First-principles data

According to HSE06-D3//r2SCAN+rVV10, CO2/freestanding 1L-MoS2 with V_S in the top S plane at a concentration of 1 per 16 sites of that plane (molecular adsorption, coverage 0.72 nm⁻²) (remark: not checked against measurements) has an adsorption energy E_ads (negative = exothermic) of -0.25 eV.

At the r2SCAN+rVV10//rev-vdW-DF2 level, adsorbed P(CH3)3 on the Al/Cu-terminated (001) facet of the η2 phase of CuAl (lattice parameters a > c > b) (remark: the same calculation in rev-vdW-DF2 missed its lab check) shows an E_ads (negative if bound) of -1.52 eV and a formation energy relative to CH4(g), PH3(g) and H2(g) of -0.02 eV.

According to rev-vdW-DF2, NiCl2 on the Ni-terminated (100) surface of δ-Ni2Si (axes b < a < c) bearing 3.8 N(CH3)2 species per nm² (simulation cell of 1.05 nm² in the surface plane) (remark: this method missed its lab check on clean surfaces; the surface itself rearranges; the layer rearranges into a higher form than its reference, and a lower one may exist) has an E_ads (negative if bound) of -3.13 eV and a coverage-induced change in adsorption energy from the clean surface (positive if weaker) of 0.76 eV.

At the rev-vdW-DF2 level, CH3NHCH2CH2N(CH3)CH3 adsorbed on the (10-11) facet of Ni2Al3 with Al as the terminating layer (remark: this method missed its lab check) shows an E_ads (negative if bound) of -1.89 eV and a formation energy relative to CH4(g), NH3(g) and H2(g) of 3.10 eV.

At the vdW-DF2 level, NO adsorbed on bare Pd(111) (coverage 0.95 per nm², intact) (remark: the same calculation in r2SCAN+rVV10 missed its lab check) shows an adsorption energy E_ads (negative = exothermic) of -1.88 eV.

At the rev-vdW-DF2 level, NH3 on N(CH3)2-precovered Mo(321) (3.6 N(CH3)2/nm²) (simulation cell of 1.11 nm² in the surface plane) (remark: this method missed its lab check on clean surfaces) shows an E_ads (negative if bound) of -0.69 eV and a coverage-induced change in adsorption energy from the clean surface (positive if weaker) of 0.50 eV.

At the RPBE//rev-vdW-DF2 level, CoCp(CO)2 adsorbed on Si-terminated CoSi2(111) precovered with 8.1 H per nm² (simulation cell of 1.49 nm² in the surface plane) (remark: the same calculation in rev-vdW-DF2 missed its lab check on clean surfaces; the layer has a lower arrangement that the search missed) shows an E_ads (negative if bound) of 0.10 eV.

According to ωB97M-V//r2SCAN+rVV10, CF3 adsorbed on bare monoclinic HfO2(-111) (coverage 0.76 per nm², intact) (remark: not checked against measurements) has an adsorption energy E_ads (negative = exothermic) of -1.28 eV.

According to optB88-vdW//rev-vdW-DF2, Ru(CH3)Cp(CO)2 adsorbed on Ru(0001) precovered with 6.3 CH3 per nm² (1.59 nm² cell) (remark: the same calculation in rev-vdW-DF2 missed its lab check on clean surfaces; the layer rearranges into a higher form than its reference, and a lower one may exist; the search may have missed a lower arrangement of the layer) has an E_ads (negative if bound) of -1.38 eV.

At the optB88-vdW//rev-vdW-DF2 level, SiH3Cl adsorbed on Si-terminated NbSi2(10-12) precovered with 3.9 N(CH3)2 per nm² (1.53 nm² cell) (remark: the same calculation in rev-vdW-DF2 missed its lab check on clean surfaces; an adsorbed state may be short-lived) shows an E_ads (negative if bound) of -0.42 eV.

At the r2SCAN+rVV10 level, EtOH adsorbed on amorphous Si3N4 with 4.3 F and 4.3 NH per nm² (molecular adsorption, coverage 0.86 nm⁻²) (remark: not checked against measurements; one small patch, and a learned potential made the glass; the surface is metastable, as it has a lower form) shows an adsorption energy E_ads (negative = exothermic) of -0.75 eV.

According to rev-vdW-DF2, CH3CHNCH3 adsorbed on Al/Cu-terminated θ-CuAl2(101) (remark: this method missed its lab check) has an E_ads (negative if bound) of -1.35 eV and a formation energy relative to CH4(g), NH3(g) and H2(g) of 2.11 eV.

At the r2SCAN+rVV10//rev-vdW-DF2 level, NH3 on Al/Ni-terminated NiAl(110) in the presence of preadsorbed NH (6.4 × 10¹⁴ cm⁻²) (simulation cell of 0.94 nm² in the surface plane) (remark: the same calculation in rev-vdW-DF2 missed its lab check on clean surfaces; the surface itself rearranges) shows an E_ads (negative if bound) of -0.60 eV and a coverage-induced change in adsorption energy from the clean surface (positive if weaker) of 0.38 eV.

At the r2SCAN+rVV10//rev-vdW-DF2 level, AlI3 adsorbed on Al-terminated Al3Ti(110) precovered with 10.0 Cl per nm² (1.4 nm² cell) (remark: the same calculation in rev-vdW-DF2 missed its lab check on clean surfaces; the surface itself rearranges; the layer has a lower arrangement that the search missed; may include a further rebuilding of the surface) shows an E_ads (negative if bound) of -0.96 eV.

According to RPBE-D3//r2SCAN+rVV10, W(CO)6 adsorbed at a hydroxylated wurtzite ZnO(0001) surface bearing 5.6 OH in bridging sites per nm² (molecular adsorption, coverage 0.92 nm⁻²) (remark: not checked against measurements; the slab has an unscreened polarization field; a bond of the surface opens) has an adsorption energy E_ads (negative = exothermic) of -1.18 eV.

At the r2SCAN+rVV10 level, MoO2Cl2 on clean Cu(110) (molecular adsorption, coverage 0.93 nm⁻²) (remark: this method missed its lab check; partly dissociated, with a bond stretched by over 18%; at best metastable, as a reacted form is lower in r2SCAN+rVV10) shows an adsorption energy E_ads (negative = exothermic) of -2.90 eV.

At the HSE06-D3//r2SCAN+rVV10 level, ZrCp(NMe2)3 adsorbed on hydroxylated β-Ga2O3(010), with 5.8 terminal OH and 5.8 bridging OH per nm² (molecular adsorption, coverage 0.73 nm⁻²) (remark: not checked against measurements) shows an adsorption energy E_ads (negative = exothermic) of -1.28 eV.

According to RPBE//rev-vdW-DF2, NH3 adsorbed on Rh(100) (remark: the same calculation in rev-vdW-DF2 missed its lab check) has an E_ads (negative if bound) of -0.64 eV.

According to HSE06-D3//r2SCAN+rVV10, BCl3/r-GeO2(110) (clean) (molecular adsorption, coverage 0.93 nm⁻²) (remark: not checked against measurements; depends on the slab's thickness; at best metastable, as a reacted form is lower in r2SCAN+rVV10) has an adsorption energy E_ads (negative = exothermic) of -0.75 eV.

At the rev-vdW-DF2 level, the Al(CH3)2Cl/RhAl(110) adsorption system (Al/Rh-terminated, precovered with 15.8 Rh atoms nm⁻²) (simulation cell of 1.01 nm² in the surface plane) (remark: this method missed its lab check on clean surfaces; an adsorbed state may be short-lived; it may split as it lands) shows an E_ads (negative if bound) of -2.42 eV and a coverage-induced change in adsorption energy from the clean surface (positive if weaker) of -0.80 eV.

At the r2SCAN+rVV10//rev-vdW-DF2 level, Ir(EtCp)(CO)2 adsorbed on Ir(111) precovered with 5.6 CO per nm² (simulation cell of 1.61 nm² in the surface plane) (remark: the same calculation in rev-vdW-DF2 missed its lab check on clean surfaces) shows an E_ads (negative if bound) of -3.23 eV.

At the HSE06-D3//r2SCAN+rVV10 level, Si(OEt)4 adsorbed on GaN(0001), with OH on three in four of the top Ga atoms and H2O on the rest (molecular adsorption, coverage 0.95 nm⁻²) (remark: not checked against measurements; the slab has an unscreened polarization field; the surface is metastable, as it has a lower form) shows an adsorption energy E_ads (negative = exothermic) of -1.03 eV.

At the RPBE//rev-vdW-DF2 level, RuF5 adsorbed on Ru/Si-terminated CsCl-type RuSi(110) precovered with 7.2 CH3 per nm² (0.97 nm² cell) (remark: the same calculation in rev-vdW-DF2 missed its lab check on clean surfaces; the surface itself rearranges; the layer rearranges into a higher form than its reference, and a lower one may exist) shows an E_ads (negative if bound) of -0.14 eV.

At the r2SCAN+rVV10 level, N2O adsorbed on low-cristobalite SiO2(101) with a surface F density of 4.9 nm⁻² (molecular adsorption, coverage 0.61 nm⁻²) (remark: not checked against measurements) shows an adsorption energy E_ads (negative = exothermic) of -0.24 eV.

According to RPBE//rev-vdW-DF2, SiH2I2 adsorbed on silicon-terminated C54-TiSi2(111) after deposition of 8.8 at./nm² of silicon (simulation cell of 1.36 nm² in the surface plane) (remark: the same calculation in rev-vdW-DF2 missed its lab check on clean surfaces) has an E_ads (negative if bound) of 0.29 eV.

According to RPBE//rev-vdW-DF2, NH3 on Al/Co-terminated CoAl(110) in the presence of preadsorbed AlCl (6.6 × 10¹⁴ cm⁻²) (simulation cell of 0.91 nm² in the surface plane) (remark: the same calculation in rev-vdW-DF2 missed its lab check on clean surfaces) has an E_ads (negative if bound) of -0.25 eV and a coverage-induced change in adsorption energy from the clean surface (positive if weaker) of 0.24 eV.

According to RPBE//rev-vdW-DF2, Al(C2H5)3 adsorbed on Al-terminated γ-TiAl(110) precovered with 8.8 Cl per nm² (simulation cell of 1.37 nm² in the surface plane) (remark: the same calculation in rev-vdW-DF2 missed its lab check on clean surfaces; the surface itself rearranges; the layer rearranges into a lower form than its reference; an adsorbed state may be short-lived; the search may have missed a lower arrangement of the layer; may include a further rebuilding of the surface; the layer is metastable) has an E_ads (negative if bound) of 0.47 eV.

According to optB88-vdW//rev-vdW-DF2, MoOBr adsorbed on Mo/Si-terminated tetragonal MoSi2(110) (remark: the same calculation in rev-vdW-DF2 missed its lab check) has an E_ads (negative if bound) of -5.45 eV and a ΔE_form (ref. Mo(s), HBr(g), H2O(g), H2(g)) of -2.34 eV.

At the r2SCAN+rVV10 level, Hf(NEtMe)4 adsorbed on hydroxylated bixbyite In2O3(111), with 3.4 bridging OH per nm² (molecular adsorption, coverage 0.56 nm⁻²) (remark: not checked against measurements; at best metastable, as a reacted form is lower in r2SCAN+rVV10; a bond of the surface opens) shows an adsorption energy E_ads (negative = exothermic) of -1.90 eV.

At the r2SCAN+rVV10 level, CF3 on am-Al2O3 with a surface OH concentration of 7.2×10¹⁴ cm⁻² (molecular adsorption, coverage 0.90 nm⁻²) (remark: not checked against measurements; one small patch, and a learned potential made the glass; the surface is metastable, as it has a lower form) shows an adsorption energy E_ads (negative = exothermic) of -0.43 eV.

At the r2SCAN+rVV10 level, N2/r-SnO2(110) (clean) (molecular adsorption, coverage 0.78 nm⁻²) (remark: depends on the slab's thickness) shows an adsorption energy E_ads (negative = exothermic) of -0.42 eV.

At the optB88-vdW//rev-vdW-DF2 level, SiH3Cl adsorbed on silicon-terminated PtSi(011) (lattice axes b < a < c) with a precoverage of 5.1 F per nm² (simulation cell of 1.58 nm² in the surface plane) (remark: the same calculation in rev-vdW-DF2 missed its lab check on clean surfaces) shows an E_ads (negative if bound) of -0.45 eV and a coverage-induced change in adsorption energy from the clean surface (positive if weaker) of -0.05 eV.